ThOTe(001) with a ScS(100) overlayer; r2SCAN+rVV10; d_min (film–substrate): 3.27 Å; interface dipole potential step ΔV: -1.80 eV
RbF(100) with a Hf₂Ge(211) overlayer; r2SCAN+rVV10; d_min (film–substrate): 2.02 Å; interface dipole potential step ΔV: 3.87 eV
vertical HfSe₃/SiH heterostructure of monolayers; HSE06 with r2SCAN's spin-orbit shift; computed bandgap of SiH: 2.91 eV; computed bandgap of HfSe₃: 1.05 eV
Cu₂ZnGeS₄(110) with a BaZrO₃(110) overlayer; r2SCAN+rVV10 with HSE06 band edges; VBM of BaZrO₃ relative to Cu₂ZnGeS₄: -2.26 eV; CBM of BaZrO₃ relative to Cu₂ZnGeS₄: 0.755 eV
CaHfO₃/YScO₃ heterojunction, (001) orientation, at the in-plane lattice constant of KTaO₃; a dielectric-dependent hybrid + spin-orbit coupling; VBM of CaHfO₃ relative to YScO₃: -0.552 eV; computed bandgap of CaHfO₃: 6.70 eV; computed bandgap of YScO₃: 6.53 eV
bilayer TaS2Cl2; r2SCAN+rVV10; normal stiffness: 47.1 GPa/nm; shear stiffness Ks: 12.1 GPa/nm; gap between the layers' outermost nuclei: 2.18 Å
PbS(100) with a CaCd₂As₂(101̄1) overlayer, coincidence cell 3; r2SCAN+rVV10 with HSE06 band edges; VBM of CaCd₂As₂ relative to PbS: 0.475 eV; CBM of CaCd₂As₂ relative to PbS: 0.937 eV
InSe(0001) [P6₃/mmc] with a WC(101̄0) overlayer; r2SCAN+rVV10; d_min (film–substrate): 3.24 Å; interface dipole potential step ΔV: 0.172 eV
Ni₈SiP₂ in Immm, no. 71; r2SCAN; computed Eg: 0.00 eV
KCl(100) with a BaH₂(100) overlayer, coincidence cell 2; r2SCAN+rVV10 with HSE06 band edges; VBM of BaH₂ relative to KCl: 2.82 eV; CBM of BaH₂ relative to KCl: 0.111 eV
W₂C(101) with an Ir₄Si₅(001) overlayer; r2SCAN+rVV10; ideal work of separation: 4.52 J/m2; d_min (film–substrate): 2.36 Å; contact potential difference: 0.461 eV
GaP(110) with a Ta₂N(101̄0) overlayer; r2SCAN+rVV10; d_min (film–substrate): 2.47 Å; interface dipole potential step ΔV: -0.411 eV